{"formula": "clean ruthenium (0001) surface", "case": "reaction C2H5O* → C2H4O + H* at a full inhibitor layer of ethanol (bound by EtOH → C2H5O* + ½ H2; 5.7 per nm²), 1.57 nm² cell", "xc": "optB88-vdW//r2SCAN+rVV10", "remark": "r2SCAN+rVV10 missed its lab check on layers' densities and losses", "kinetic barrier [eV]": 0.67, "reaction energy to the adsorbed products [eV]": 0.07, "reaction energy to the separated products [eV]": 1.29, "energy of desorption of the volatile product [eV]": 1.22}